DFT-LDA predicts that a neutral boron vacancy defect (Vac_B) in triclinic Na2B2Se7 (P-1) (44-atom simulation cell) has a total magnetization of the cell of 1 μB and a largest local spin magnetic moment μ_spin of 0.491 μB. HSE06 hybrid DFT gives MgScPd4Ga2 (P4/mmm) a D(E) averaged from about 0.4 eV below to about 0.4 eV above EF of 0.361 states/eV per atom. PET-OMat-S (machine-learned potential) gives cubic AlNiRhMn (F-43m) a B0 of 174 GPa. SevenNet-l3i5 (machine-learned potential) gives a neutral native nitrogen interstitial (N_i) in hexagonal Hf3CaN4 (P63/mmc) (48-site supercell, all Δμ = 0 relative to the elemental phases) a formation energy of 1.97 eV. DFT (PBEsol) predicts that substitutional platinum on the silver site (Pt_Ag) in orthorhombic AlBiAg2S4 (Pmn21) (1 of 8 replaced) has a calculated widest band gap in the vicinity of the Fermi level of 1.175 eV and a calculated gap between the highest occupied and lowest unoccupied levels of 0.000 eV. TPSS predicts that substitutional selenium on the phosphorus site (Se_P) (site 4 of 8) in orthorhombic thallium pentaphosphide (Pmc21) (1 of 20 replaced) (remark: doubtful: it includes the strain energy of another functional's geometry) has a substitution energy of 0.22 eV. r2SCAN meta-GGA predicts that monoclinic K5CsH4F2 (C2/m) has a heat of formation of -1.14 eV/atom. GAM predicts that a neutral silver vacancy defect (Vac_Ag) (next to 2 Ag and 10 Pt) in orthorhombic Ag3Pt13 (Amm2) (32-atom simulation cell) has a D(E) averaged from about 0.4 eV below to about 0.4 eV above EF of 1.261 states/eV per atom. HLE16 predicts that substitutional iron on the silicon site (Fe_Si) in ilmenite-type magnesium metasilicate (12.5% Fe-doped) has a total magnetization of the cell of 4 μB and a largest local spin magnetic moment μ_spin of 3.623 μB. GAM predicts that stannite-type SnHgCu2Te4 has a calculated gap between the highest occupied and lowest unoccupied levels of 0.000 eV. HSE06+D3 gives a sheet of InRhBr6 (C2) (2 layers) a nearest-neighbor distance averaged over all atoms of 2.506 Å, a thickness d from the bottommost to the topmost atom of 9.316 Å and an avg. interlayer spacing of 6.397 Å. r2SCAN meta-GGA gives monoclinic Al2Ni3Co3Nb4 (Pm) a heat of formation of -0.28 eV/atom.